Formula, System, Theory, Remark, net Bader charge on the atoms originating from the gas at the transition state [e], sum of the Bader charges of the atoms from the gas phase (products adsorbed) [e]
amorphous SiO2 with 4.1 OH per nm², "etch step (*O)3Si(OH) + H2O(g) → (*O)2Si(OH)2 + *OH (H2O breaking the Si-O back bond, with a neighbouring group of the surface as the proton's relay), at the Si that starts bonded to O at 1.59, O at 1.62, O at 1.64 and O at 1.65 Å, whose 1.65 Å bond breaks, 1.45 nm² cell", r²SCAN+rVV10, "one patch of a glass that a learned potential made; one site of one small amorphous model; the surface is metastable, as it has a lower form; charges from the smooth valence density", -0.09, -0.09